{"formula": "Fe-Pd-Cu compound Fe3Pd4Cu2", "sg": "No. 12", "xc": "r²SCAN", "average QTAIM charge of Fe [e]": 0.64, "average QTAIM charge of Pd [e]": -0.46, "average QTAIM charge of Cu [e]": -0.04}
{"formula": "gadolinium cobalt boride (GdCo4B)", "sg": "No. 191", "xc": "r²SCAN", "volume dependence of the magnetic moment, ∂ln m/∂ln V": 0.67, "bulk modulus (K) [GPa]": 158}
{"formula": "potassium gallium neptunium oxide (KGaNpO5)", "sg": "No. 15", "xc": "r²SCAN", "cell volume per atom [A^3/atom]": 15.5}
{"formula": "LaMoB4", "sg": "Pbam", "xc": "r²SCAN", "average QTAIM charge of La [e]": 1.56, "average QTAIM charge of Mo [e]": 0.77, "average QTAIM charge of B [e]": -0.58}
{"formula": "MgV4O10·4H2O", "sg": "No. 2", "xc": "HSE", "max abs(m) in V atomic spheres [μB]": 0.69}
{"formula": "Ti6InGa", "sg": "P-6m2", "xc": "r²SCAN", "cell volume per atom [A^3/atom]": 17.2}
{"formula": "Fe-Pd-Zn compound Fe2Pd8Zn", "sg": "No. 12", "xc": "r²SCAN", "volume dependence of the magnetic moment, ∂ln m/∂ln V": 0.16, "bulk modulus (K) [GPa]": 172}
{"formula": "Ba2SrTe3", "sg": "P-3m1", "xc": "r2SCAN+rVV10", "stiffness coefficient c11 [GPa]": 58.4, "stiffness coefficient c12 [GPa]": 17.4, "stiffness coefficient c13 [GPa]": 25.1, "stiffness coefficient c33 [GPa]": 51.6, "stiffness coefficient c44 [GPa]": 28.6, "stiffness coefficient c14 [GPa]": 10.9}